Calculated properties

Q: What does hybrid DFT (HSE06) give for Al2BiS4 (space group P4/nnc, tetragonal)?
A: The computed direct band gap is 3.50 eV, the computed E_g (with SOC) is 2.37 eV and the computed min. direct gap (incl. SOC) is 2.46 eV.